DFT results

DFT-PBEsol predicts that CoNiAu2Sn8 (I4/mmm) has a density of states within about 0.4 eV of the Fermi level of 0.477 states/eV per atom and a highest zone-centre vibration of the computed cell of 170.0 cm⁻¹.
WC predicts that Mg2AlNb6C3 (Cm) (remark: doubtful: it includes the strain energy of another functional's geometry) has an energy of formation of -0.4 eV per atom.
DFT-PBEsol predicts that tellurium on the cadmium site in tetragonal CdIn$_{2}$O$_{4}$ (#141) (1 in 4) has a substitution energy of 2.6 eV.
DFT-r2SCAN predicts that monoclinic Sr$_{2}$CuP$_{2}$O$_{8}$(001) (#12) (6.3 Å film) (remark: not the ground state) has a theoretical band gap of 1.4 eV.
PET-MAD-S 1.6+D3(BJ) (machine-learned potential) predicts that trigonal Ga$_{3}$Al$_{2}$SbN$_{3}$As$_{3}$ (#157) (remark: doubtful: the cell is unstable against strain in DFT) has an elastic constant C11 of 137.7 GPa, an elastic constant C12 of 34.14 GPa, an elastic constant C13 of 62.34 GPa, an elastic constant C33 of 194.5 GPa and an elastic constant C44 of -105.1 GPa.
DFT-HSE06 gives the (10-10) surface of Mg2MnNi3 (P63/mmc) (12.7 Å film) a theoretical band gap of 0.0 eV.
DFT-r2SCAN gives a neutral oxygen interstitial defect in orthorhombic ordered Si$_{0.5}$Sn$_{0.5}$ (#25) (24-atom cell, Si-rich) a defect formation energy of -3.5 eV.
DFT-r2SCAN gives gallium on the chromium site (4-fold site) in cubic Cr$_{23}$C$_{6}$ (#225) (1 in 23) a density of states within about 0.4 eV of the Fermi level of 0.828 states/eV per atom.
HSEsol gives Sc6As2P3S (P-1) a density of states within about 0.4 eV of the Fermi level of 0.160 states/eV per atom.
rev-vdW-DF2 predicts that monoclinic ordered Hf$_{0.25}$Zr$_{0.25}$Ti$_{0.5}$S$_{2}$ (#12) (remark: doubtful: it includes the strain energy of another functional's geometry) has an energy of formation of -1.6 eV per atom.
HLE16 gives the (010) surface of RbKSe5 (Cm) (21.0 Å film) (remark: doubtful: the cells may differ in a second way, such as a distortion that only some of them made, so their differences needn't come from the stated change) an electron affinity of 4.4 eV.
DFT-PBEsol predicts that orthorhombic BaAg$_{2}$Te$_{2}$(010) (#62) (6.9 Å film) has a surface energy of 0.5 J/m².
DFT-PBEsol predicts that a (110) thin film of Rh$_{5}$Ni (about 8 Å thick ({100} on the underlying cubic axes), with Pd for the outermost Ni) has a theoretical band gap of 0.0 eV.
DFT-HSE06 predicts that the (111) surface of Ti3Te (Pm-3m) (9.4 Å film) has a density of states within about 0.2 eV of the Fermi level of 0.755 states/eV per atom.
DFT-HSE06 predicts that Sb4SiSe2S6 (R3m) has an energy of formation of -0.3 eV per atom.
r2SCAN+D3(BJ) predicts that triclinic ordered HfNbSe$_{1.5}$S$_{0.5}$Te$_{2}$ (#1) has an energy of mixing from HfNbSe2Te2 and HfNbS2Te2 in the Cm structure of 4.064 meV/atom.